Crystal, Space group, Method, Formation energy per atom [eV atom⁻¹]
Ta₆Nb₃Te₂S₃, P2₁/m, r2SCAN, -0.6
BaCrF₄, I4/mcm, r2SCAN+U, -3.5